{"formula": "reaction Rh(EtCp)(cod)* → Rh(cyclo[C(CHCH3)CHCHCHCH])(cod)* + H* on Rh(211)", "case": "cod: 1,5-cyclooctadiene", "xc": "harmonic transition-state theory on r²SCAN+rVV10//rev-vdW-DF2", "remark": "the same calculation in rev-vdW-DF2 missed its lab check on barriers; an adsorbate's ring lies on the surface, and has nearly left its metal; the slab's lower magnetic state isn't used", "base-10 logarithm of the forward reaction rate constant in s⁻¹ at 200 °C": 9.0, "base-10 logarithm of the forward reaction rate constant in s⁻¹ at 300 °C": 9.6, "base-10 logarithm of the forward reaction rate constant in s⁻¹ at 400 °C": 10.1}
{"formula": "reaction IrCp(CO)2* + O* → IrCp(CO)* + CO2* on Ir(111) precovered with 5.0 O per nm²", "case": "1.61 nm² cell", "xc": "harmonic transition-state theory on RPBE//rev-vdW-DF2", "remark": "an adsorbate's ring lies on the surface, and has nearly left its metal; may be too fast, as any rise to the separated fragments isn't counted", "log10(kf/s⁻¹) at 200 °C, per site at unit coverages": -3.3, "log10(kf/s⁻¹) at 300 °C, per site at unit coverages": -0.3, "log10(kf/s⁻¹) at 400 °C, per site at unit coverages": 1.8}
{"formula": "the reaction Ru(acac)2(CO)2* + O* → Ru(acac)2(CO)* + CO2* on Ru(10-15)", "case": "acac: acetylacetonate", "xc": "harmonic transition-state theory on rev-vdW-DF2", "remark": "this method missed its lab check on barriers; a lower path, on which other bonds change too, may exist; the barrier may be far too high, as the path may not begin at the reactant's lowest pose; only an estimate, as no saddle converged", "log10(kf/s⁻¹) at 200 °C, per site at unit coverages": -4.4, "log10(kf/s⁻¹) at 300 °C, per site at unit coverages": -1.4, "log10(kf/s⁻¹) at 400 °C, per site at unit coverages": 0.7}